Calculated properties

Task: estimate the PBE result for RbCr2Cl5 [P4/mmm].
Answer: ΔH_f -1.3 eV atom⁻¹

Q: What does r2SCAN+U give for NiFeO₅As [P1̄]?
A: The total magnetic moment per atom is 0.1 μB/atom.

Q: What does r2SCANh give for CrCoLi₂O₄ [Imma]?
A: The maximum on-site magnetic moment is 2.40 μB, the μ_0M_s is 0.00 T and the E(lowest non-FM order) − E(FM) is -24 meV per magnetic atom.

Q: What does r2SCAN+rVV10 give for AuK₅Sb₂ [Pmmn]?
A: The total magnetic moment per atom is 0.0 μB/atom.

Task: estimate the r2SCAN+rVV10 result for Cu2SeS3 [P21].
Answer: total magnetic moment per atom 0.0 μB/atom

Q: What does r2SCAN give for BeIr₄Gd [Cmmm]?
A: The bulk modulus B is 222 GPa.

Q: What does r2SCANh give for SnMgLa₂O₆ [R3̄]?
A: The ΔH_f is -3.1 eV atom⁻¹.

Q: What does r2SCAN give for strontium aluminate (SrAl₂O₄) [P6₃22]?
A: The density is 3.49 g/cm3, the E_hull (compound itself excluded from the hull) is 44 meV/atom and the cohesive energy of the solid is 6.18 eV atom⁻¹.

Q: What does r2SCAN give for Mn₈Cu₂Se₉ [Cm]?
A: The volume per atom is 24 Å³/atom.

Task: estimate the HSE06 result for ZnCsBS₃ [Ama2].
Answer: calculated VBM–CBM gap 3.7 eV

Q: What does r2SCAN give for Pt₄CoMn₂ [P2/m]?
A: The density is 15.58 g/cm3, the E_hull (compound itself excluded from the hull) is 35 meV/atom, the cohesive energy of the solid is 5.33 eV atom⁻¹ and the electronic density of states at the Fermi level N(E_F) is 0.42 per eV per atom.

Task: estimate the r2SCAN+rVV10 result for GaZnAsTe [R3m].
Answer: total magnetic moment per atom 0.0 μB/atom

Q: What does G0W0 with spin-orbit coupling give for elpasolite BiNaCs₂Br₆?
A: The calculated VBM–CBM gap is 4.4 eV.

Q: What does HSE06 give for rubidium niobate (RbNbO₃) [P4mm]?
A: The calculated E_g^dir is 4.07 eV.

Q: What does r2SCAN+D4 give for AsCl3 [P212121]?
A: The density is 2.65 g/cm3 and the E_hull (compound itself excluded from the hull) is -300 meV/atom.

Q: What does r2SCAN+rVV10 give for Mo₂Na₃Br₉ [P1]?
A: The calculated VBM–CBM gap is 2.3 eV.

Q: What does r2SCAN give for protactinium diantimonide (PaSb₂) [P4/nmm]?
A: The density is 9.51 g/cm3, the E_hull (compound itself excluded from the hull) is -119 meV/atom, the cohesive energy of the solid is 4.45 eV atom⁻¹ and the electronic density of states at the Fermi level N(E_F) is 0.86 per eV per atom.

Q: What does optB86b-vdW give for potassium hexabromoselenate (K₂SeBr₆) [P3̄]?
A: The total magnetic moment per atom is 0.0 μB/atom.

Task: estimate the HSE06+D3 result for beryllium bromide (BeBr₂) [Pmc2₁].
Answer: calculated E_g^dir 5.94 eV, density 3.97 g/cm3 and E_hull (compound itself excluded from the hull) 15 meV/atom
As measured, BeBr2 (orthorhombic, Ibam) has a density of 3.465 g/cm³ (298 K).

Task: estimate the r2SCAN result for Ni₂BaF₆ [Fm3̄m].
Answer: volume per atom 14 Å³/atom

Q: What does r2SCAN+U give for RuNiNaO₄ [Imma]?
A: The ΔH_f is -1.4 eV atom⁻¹.

Task: estimate the DD-r2SCANH result for lithium fluoride (LiF) [P6₃/mmc].
Answer: excess of the smallest direct bandgap over the fundamental bandgap at the DD-r2SCANH level 0.00 eV

Q: What does r2SCANh give for Rb2TiTeO6 [R3]?
A: The total magnetic moment per atom is 0.0 μB/atom.

Q: What does r2SCAN+U give for AuFe₂CsO₅ [Cmme]?
A: The total magnetic moment per atom is 0.0 μB/atom.

Q: What does r2SCAN give for Sn₄OsLi [I4/mcm]?
A: The volume per atom is 21 Å³/atom.

Q: What does r2SCAN+rVV10 give for tungsten ditelluride (WTe₂) [Pmn2₁]?
A: The density is 9.23 g/cm3, the E_hull (compound itself excluded from the hull) is -72 meV/atom, the cohesive energy of the solid is 4.58 eV atom⁻¹ and the electronic density of states at the Fermi level N(E_F) is 0.13 per eV per atom.
Experiment gives it a density of 9.43 g/cm³.

Task: estimate the r2SCAN result for SrAlSi [P-6m2].
Answer: rigidity modulus 43 GPa and E 102 GPa

Task: estimate the r2SCAN+rVV10 result for NaNi2F6 [C2].
Answer: maximum on-site magnetic moment 1.76 μB, μ_0M_s 0.00 T and E(lowest non-FM order) − E(FM) -15 meV per magnetic atom

Q: What does HSE06 give for GaSc₃O₆ [Pna2₁]?
A: The calculated E_g^dir is 5.89 eV and the density is 4.22 g/cm3.

Task: estimate the r2SCAN+U result for V₃KO₆ [C2/c].
Answer: maximum on-site magnetic moment 1.38 μB, μ_0M_s 0.00 T and E(lowest non-FM order) − E(FM) -2 meV per magnetic atom

Q: What does r2SCAN give for KYbC₂O₆ [R3̄]?
A: The volume per atom is 14 Å³/atom.

Task: estimate the r2SCAN+U result for scheelite-type CaMoO4 [I41/a].
Answer: ΔH_f -2.7 eV atom⁻¹
In the lab, it shows a formation enthalpy of -369.5 kcal/mol (298 K).